HSE06//r²SCAN+rVV10 gives the reaction OH(surface) + 1/2 Cl2(g) → Cl(surface) + 1/2 O2(g) + 1/2 H2(g) on rearranged OH-terminated amorphous InGaZnO4 with 1.7 OH/nm² replaced by Cl (1.16 nm² supercell) (remark: not checked against measurements; one patch of a glass that a learned potential made) a mean differential reaction energy over the range from zero to this coverage of 0.83 eV.